DFT results

amorphous In-Ga oxide (In:Ga = 2:1), In atom (bonded to 5 O; 2.83 Å from the defect) at an O vacancy (charge +2; the missing O was bonded to 2 In and 1 Ga; nearest metals Ga at 1.9 Å, In at 2.5 Å, In at 2.8 Å, In at 3.2 Å and In at 3.6 Å)
functional: r2SCAN
remark: not checked against measurements; a learned potential made the glass; includes a lasting rearrangement of the glass; without the cell's charged background, about 0.2 eV higher per unit of positive charge; with the core hole its sign may differ
In 1s BE shift (initial state only) vs. mean In BE of the defect-free film: 0.13 eV
initial-state chemical shift of the In 1s XPS binding energy from the same atom's defect-free value: 0.00 eV

low-density amorphous InGaZnO4 (5.53 g/cm³), In atom (bonded to 6 O; 3.41 Å from the defect) at an O vacancy with one H 2.7 Å away (charge -1; as H on metal; the missing O was bonded to 1 Ga and 2 Zn; the metals nearest to the vacant site are Ga at 1.4 Å, Zn at 1.8 Å, Ga at 2.9 Å, Zn at 3.4 Å and Ga at 3.7 Å)
functional: r2SCAN
remark: not checked against measurements; a learned potential made the glass; metals trap two of the electrons, and in HSE06 such forms are almost never as stable as charge +1; without the cell's charged background, about 0.2 eV higher per unit of positive charge; with the core hole its sign may differ
In 1s BE shift (initial state only) vs. mean In BE of the defect-free film: -0.11 eV
initial-state chemical shift of the In 1s XPS binding energy from the same atom's defect-free value: -0.41 eV

amorphous indium gallium zinc oxide with an atomic ratio of In:Ga:Zn = 4:1:1, In atom (bonded to 6 O; 3.68 Å from the defect) at an O vacancy with one H 2.9 Å away (charge -1; as H on metal; the missing O was bonded to 3 In and 1 Zn; the metals nearest to the vacant site are In at 1.9 Å, In at 2.1 Å, Zn at 2.2 Å, In at 2.2 Å and In at 3.6 Å)
functional: r2SCAN
remark: not checked against measurements; a learned potential made the glass; it may ionize in a larger cell; metals trap two of the electrons, and in HSE06 such forms are almost never as stable as charge +1; without the cell's charged background, about 0.2 eV higher per unit of positive charge; with the core hole its sign may differ
In 1s BE shift (initial state only) vs. mean In BE of the defect-free film: -0.10 eV
initial-state chemical shift of the In 1s XPS binding energy from the same atom's defect-free value: 0.04 eV

amorphous In-Ga oxide (In:Ga = 1:1), In atom (neighbours O at 2.05, 2.08, 2.17 and 2.24 Å; H at 1.75 Å; nearest metal Ga at 3.14 Å; 1.75 Å from the defect) at an O vacancy with one H 3.4 Å away (charge -1; as H on metal; the missing O was bonded to 3 In and 1 Ga; the metals nearest to the vacant site are In at 1.5 Å, In at 2.0 Å, Ga at 2.2 Å, In at 3.3 Å and Ga at 3.6 Å)
functional: r2SCAN
remark: not checked against measurements; a learned potential made the glass; metals trap two of the electrons, and in HSE06 such forms are almost never as stable as charge +1; without the cell's charged background, about 0.2 eV higher per unit of positive charge; with the core hole its sign may differ
In 1s BE shift (initial state only) vs. mean In BE of the defect-free film: -0.04 eV
initial-state chemical shift of the In 1s XPS binding energy from the same atom's defect-free value: -0.22 eV

amorphous InZnO_x (In/Zn = 1/3), In atom (bonded to 5 O; 3.71 Å from the defect) at an O vacancy (charge +2; the missing O was bonded to 1 In and 3 Zn; nearest metals Zn at 2.2 Å, Zn at 2.2 Å, In at 2.6 Å, Zn at 2.6 Å and Zn at 3.5 Å)
functional: r2SCAN
remark: not checked against measurements; a learned potential made the glass; without the cell's charged background, about 0.2 eV higher per unit of positive charge; with the core hole its sign may differ
In 1s BE shift (initial state only) vs. mean In BE of the defect-free film: -0.12 eV
initial-state chemical shift of the In 1s XPS binding energy from the same atom's defect-free value: -0.04 eV

a-In2O3, In atom (bonded to 5 O and 1 H; to 6 O without the defect; 2.13 Å from the defect) at an O vacancy holding one H (charge +1; as H on metal; the missing O was bonded to 4 In; nearest metals In at 2.0 Å, In at 2.3 Å, In at 2.4 Å, In at 2.8 Å and In at 4.0 Å)
functional: r2SCAN
remark: not checked against measurements; a learned potential made the glass; without the cell's charged background, about 0.2 eV higher per unit of positive charge; with the core hole its sign may differ
In 1s BE shift (initial state only) vs. mean In BE of the defect-free film: 0.34 eV
initial-state chemical shift of the In 1s XPS binding energy from the same atom's defect-free value: 0.27 eV

amorphous InZnO_x (In/Zn = 1/1), In atom (bonded to 5 O; 3.28 Å from the defect) at interstitial H (charge +1; as a hydroxyl; nearest metals Zn at 2.3 Å, Zn at 2.3 Å, Zn at 2.6 Å, Zn at 2.9 Å and In at 3.0 Å)
functional: r2SCAN
remark: not checked against measurements; a learned potential made the glass; without the cell's charged background, about 0.2 eV higher per unit of positive charge; with the core hole its sign may differ
In 1s BE shift (initial state only) vs. mean In BE of the defect-free film: -0.01 eV
initial-state chemical shift of the In 1s XPS binding energy from the same atom's defect-free value: 0.01 eV

amorphous indium gallium zinc oxide with an atomic ratio of In:Ga:Zn = 10:1:1, In atom (bonded to 5 O; to 6 O without the defect; 2.79 Å from the defect) at an O vacancy with one H 2.1 Å away (charge -1; as H on metal; the missing O was bonded to 3 In and 1 Zn; the metals nearest to the vacant site are In at 1.6 Å, In at 1.8 Å, Zn at 2.4 Å, In at 2.8 Å and In at 3.5 Å)
functional: r2SCAN
remark: not checked against measurements; a learned potential made the glass; it may ionize in a larger cell; metals trap two of the electrons, and in HSE06 such forms are almost never as stable as charge +1; without the cell's charged background, about 0.2 eV higher per unit of positive charge; with the core hole its sign may differ
In 1s BE shift (initial state only) vs. mean In BE of the defect-free film: -0.01 eV
initial-state chemical shift of the In 1s XPS binding energy from the same atom's defect-free value: 0.15 eV

amorphous indium gallium zinc oxide with an atomic ratio of In:Ga:Zn = 3:2:1, In atom (with a share of the trapped electrons; neighbours O at 2.16, 2.20, 2.24, 2.32 and 2.55 Å; nearest metal In at 2.94 Å; 1.67 Å from the defect) at an O vacancy with one H 2.4 Å away (charge -1; as H on metal; the missing O was bonded to 1 In, 1 Ga and 2 Zn; the metals nearest to the vacant site are In at 1.7 Å, In at 1.9 Å, Ga at 2.5 Å, In at 2.5 Å and In at 3.4 Å)
functional: r2SCAN
remark: not checked against measurements; a learned potential made the glass; it may ionize in a larger cell; metals trap two of the electrons, and in HSE06 such forms are almost never as stable as charge +1; without the cell's charged background, about 0.2 eV higher per unit of positive charge; with the core hole its sign may differ
In 1s BE shift (initial state only) vs. mean In BE of the defect-free film: 0.46 eV
initial-state chemical shift of the In 1s XPS binding energy from the same atom's defect-free value: 0.35 eV

amorphous InGaO_x (In/Ga = 1/2), In atom (bonded to 5 O; 3.99 Å from the defect) at an O vacancy holding one H (charge +1; as H on metal; the missing O was bonded to 3 Ga; nearest metals Ga at 1.6 Å, Ga at 2.8 Å, Ga at 2.9 Å, In at 3.1 Å and Ga at 3.5 Å)
functional: r2SCAN
remark: not checked against measurements; a learned potential made the glass; without the cell's charged background, about 0.2 eV higher per unit of positive charge; with the core hole its sign may differ
In 1s BE shift (initial state only) vs. mean In BE of the defect-free film: 0.25 eV
initial-state chemical shift of the In 1s XPS binding energy from the same atom's defect-free value: 0.03 eV

amorphous In-Zn oxide (In:Zn = 5:1), In atom (bonded to 5 O; 3.96 Å from the defect) at an O vacancy (charge +2; the missing O was bonded to 3 In; nearest metals In at 2.3 Å, In at 2.5 Å, In at 3.0 Å, In at 3.6 Å and In at 3.7 Å)
functional: r2SCAN
remark: not checked against measurements; a learned potential made the glass; includes a lasting rearrangement of the glass; without the cell's charged background, about 0.2 eV higher per unit of positive charge; with the core hole its sign may differ
In 1s BE shift (initial state only) vs. mean In BE of the defect-free film: -0.19 eV
initial-state chemical shift of the In 1s XPS binding energy from the same atom's defect-free value: -0.16 eV

amorphous InZnO_x (In/Zn = 2/1), In atom (bonded to 6 O; 3.58 Å from the defect) at an O vacancy with one H 3.7 Å away (charge -1; as H on metal; the missing O was bonded to 1 In and 2 Zn; the metals nearest to the vacant site are Zn at 1.7 Å, In at 1.8 Å, Zn at 1.8 Å, Zn at 3.0 Å and In at 3.4 Å)
functional: r2SCAN
remark: not checked against measurements; a learned potential made the glass; it may ionize in a larger cell; metals trap two of the electrons, and in HSE06 such forms are almost never as stable as charge +1; without the cell's charged background, about 0.2 eV higher per unit of positive charge; with the core hole its sign may differ
In 1s BE shift (initial state only) vs. mean In BE of the defect-free film: 0.13 eV
initial-state chemical shift of the In 1s XPS binding energy from the same atom's defect-free value: -0.04 eV

amorphous InGaO_x (In/Ga = 3/1), In atom (bonded to 6 O; 3.81 Å from the defect) at an O vacancy (charge +2; the missing O was bonded to 3 In and 1 Ga; nearest metals In at 2.0 Å, In at 2.0 Å, Ga at 2.2 Å, In at 2.6 Å and Ga at 3.7 Å)
functional: r2SCAN
remark: not checked against measurements; a learned potential made the glass; without the cell's charged background, about 0.2 eV higher per unit of positive charge; with the core hole its sign may differ
In 1s BE shift (initial state only) vs. mean In BE of the defect-free film: -0.06 eV
initial-state chemical shift of the In 1s XPS binding energy from the same atom's defect-free value: 0.15 eV

amorphous indium gallium zinc oxide with an atomic ratio of In:Ga:Zn = 2:1:2, In atom (bonded to 5 O and 1 H; to 5 O without the defect; 2.00 Å from the defect) at an O vacancy holding two H (charge 0; as two H on metals; the missing O was bonded to 1 In, 1 Ga and 1 Zn; nearest metals Ga at 1.7 Å, Zn at 2.1 Å, In at 2.2 Å, Zn at 3.4 Å and Ga at 3.5 Å)
functional: r2SCAN
remark: not checked against measurements; a learned potential made the glass; with the core hole its sign may differ
In 1s BE shift (initial state only) vs. mean In BE of the defect-free film: 0.36 eV
initial-state chemical shift of the In 1s XPS binding energy from the same atom's defect-free value: -0.07 eV

amorphous In-Ga-Zn oxide (In:Ga:Zn = 1:3:2), In atom (bonded to 4 O; to 5 O without the defect; 2.34 Å from the defect) at an O vacancy (charge 0; the missing O was bonded to 2 In, 1 Ga and 1 Zn; nearest metals In at 1.8 Å, Zn at 1.9 Å, In at 2.3 Å, Zn at 3.2 Å and Ga at 3.2 Å)
functional: r2SCAN
remark: not checked against measurements; a learned potential made the glass; includes a lasting rearrangement of the glass; with the core hole its sign may differ
In 1s BE shift (initial state only) vs. mean In BE of the defect-free film: 0.08 eV
initial-state chemical shift of the In 1s XPS binding energy from the same atom's defect-free value: 0.34 eV

amorphous indium gallium zinc oxide with an atomic ratio of In:Ga:Zn = 2:3:1, In atom (bonded to 6 O; 3.70 Å from the defect) at an O vacancy with one H 6.0 Å away (charge -1; as H on metal; the missing O was bonded to 1 In and 2 Ga; the metals nearest to the vacant site are In at 2.0 Å, Zn at 2.3 Å, Ga at 2.5 Å, Ga at 3.0 Å and In at 3.1 Å)
functional: r2SCAN
remark: not checked against measurements; a learned potential made the glass; it may ionize in a larger cell; metals trap two of the electrons, and in HSE06 such forms are almost never as stable as charge +1; without the cell's charged background, about 0.2 eV higher per unit of positive charge; with the core hole its sign may differ
In 1s BE shift (initial state only) vs. mean In BE of the defect-free film: -0.07 eV
initial-state chemical shift of the In 1s XPS binding energy from the same atom's defect-free value: 0.23 eV